Crystal; Symmetry; Functional; Remark; Result
Y3CuGeSe7; P63; r2SCAN+SOC; -; intrinsic charge-carrier density (n_i, 900 K) 2.1e+16 cm⁻³
CsCl-type TiRu; -; r2SCAN+SOC; The undoped crystal's own electrons and holes change the coefficient by 10 μV/K or more up to 10²¹ per cm³ at 300 K, up to 10²¹ at 600 K and up to 10²¹ at 900 K, and the second set's often at heavier doping and lower temperature too. Those values hang on the overlap, and on giving electrons and holes the same relaxation time. HSE06 gives these bands no gap; "intrinsic charge-carrier density (n_i, 300 K) 3.6e+21 cm⁻³; intrinsic charge-carrier density (n_i, 600 K) 3.6e+21 cm⁻³; intrinsic charge-carrier density (n_i, 900 K) 3.7e+21 cm⁻³"
B2 C3 Th2; Pnnm, orthorhombic; r2SCAN+SOC; The undoped crystal's own electrons and holes change the coefficient by 10 μV/K or more up to 10²¹ per cm³ at 300 K, up to 10²¹ at 600 K and up to 10²¹ at 900 K, and the second set's often at heavier doping and lower temperature too. Those values, of which some even have their sign reversed, hang on the overlap, and on giving electrons and holes the same relaxation time. r2SCAN can close a real gap. HSE06 gives these bands no gap; "intrinsic charge-carrier density (n_i, 300 K) 1.4e+21 cm⁻³; intrinsic charge-carrier density (n_i, 600 K) 1.5e+21 cm⁻³; intrinsic charge-carrier density (n_i, 900 K) 1.6e+21 cm⁻³"
Al4 Co1 Pr1; Pmma, orthorhombic; HSE06 hybrid DFT; -; "intrinsic charge-carrier density (n_i, 300 K) 5.3e+20 cm⁻³; intrinsic charge-carrier density (n_i, 600 K) 6e+20 cm⁻³; intrinsic charge-carrier density (n_i, 900 K) 7.3e+20 cm⁻³"
Pt1 S2; R-3m, rhombohedral; HSE06+SOC; -; intrinsic charge-carrier density (n_i, 900 K) 8.3e+15 cm⁻³
Lu3TlC; Pm-3m; r2SCAN+SOC; The undoped crystal's own electrons and holes change the coefficient by 10 μV/K or more up to 10²⁰ per cm³ at 300 K, up to 10²⁰ at 600 K and up to 10²¹ at 900 K, and the second set's often at heavier doping and lower temperature too. Those values, of which some even have their sign reversed, hang on the overlap, and on giving electrons and holes the same relaxation time. r2SCAN can close a real gap. HSE06 gives these bands no gap; "intrinsic charge-carrier density (n_i, 300 K) 5e+19 cm⁻³; intrinsic charge-carrier density (n_i, 600 K) 9.5e+19 cm⁻³; intrinsic charge-carrier density (n_i, 900 K) 1.8e+20 cm⁻³"
Au1 Cu1 Se3 Te1; P2₁/m, monoclinic; r2SCAN+SOC; The undoped crystal's own electrons and holes change the coefficient by 10 μV/K or more up to 10¹⁹ per cm³ at 300 K, up to 10²⁰ at 600 K and up to 10²⁰ at 900 K, and the second set's often at heavier doping and lower temperature too. Those values, of which some even have their sign reversed, hang on the gap, and on giving electrons and holes the same relaxation time. r2SCAN usually makes a gap too narrow. HSE06 gives these bands a gap of 0.37 eV; "intrinsic charge-carrier density (n_i, 300 K) 4.9e+18 cm⁻³; intrinsic charge-carrier density (n_i, 600 K) 2.2e+19 cm⁻³; intrinsic charge-carrier density (n_i, 900 K) 5.4e+19 cm⁻³"
HfZrTiNi3PdAs4; Pm; HSE06+SOC; -; "intrinsic charge-carrier density (n_i, 300 K) 1.4e+20 cm⁻³; intrinsic charge-carrier density (n_i, 600 K) 2.1e+20 cm⁻³; intrinsic charge-carrier density (n_i, 900 K) 3.3e+20 cm⁻³"
O3 Pt1 Sr2; Immm, orthorhombic; r2SCAN+SOC; The undoped crystal's own electrons and holes change the coefficient by 10 μV/K or more up to 10¹⁹ per cm³ at 600 K and up to 10²⁰ at 900 K, and the second set's often at heavier doping and lower temperature too. Those values, of which some even have their sign reversed, hang on the gap, and on giving electrons and holes the same relaxation time. r2SCAN usually makes a gap too narrow. HSE06 gives these bands a gap of 1.98 eV; "intrinsic charge-carrier density (n_i, 600 K) 1.2e+18 cm⁻³; intrinsic charge-carrier density (n_i, 900 K) 1.4e+19 cm⁻³"
BaSr3Sn2; Pmc21; HSE06+SOC; -; "intrinsic charge-carrier density (n_i, 300 K) 2.3e+14 cm⁻³; intrinsic charge-carrier density (n_i, 600 K) 1.7e+17 cm⁻³; intrinsic charge-carrier density (n_i, 900 K) 2.5e+18 cm⁻³"
Al2 Ca5 Sb6; Pbam, orthorhombic; HSE06+SOC; -; "intrinsic charge-carrier density (n_i, 300 K) 5.9e+14 cm⁻³; intrinsic charge-carrier density (n_i, 600 K) 3.7e+17 cm⁻³; intrinsic charge-carrier density (n_i, 900 K) 4.1e+18 cm⁻³"
SnTe2S6; C2/m; HSE06+SOC; -; "intrinsic charge-carrier density (n_i, 600 K) 2e+15 cm⁻³; intrinsic charge-carrier density (n_i, 900 K) 1.5e+17 cm⁻³"